First-principles data

CrB/Ge (110) Schottky junction | r²SCAN with HSE06 band edges (remark: this method failed its lab check) | electron Schottky barrier: 0.35 eV | hole Schottky barrier: 0.30 eV
I4/mmm Sr$_{2}$ZnN$_{2}$ (001) contacted by Fm-3m VH$_{2}$ (110) | r²SCAN+rVV10 with HSE06 band edges (remark: this method failed a lab check: a barrier's change between two metals on one substrate) | electron Schottky barrier: 0.44 eV | hole Schottky barrier: 1.19 eV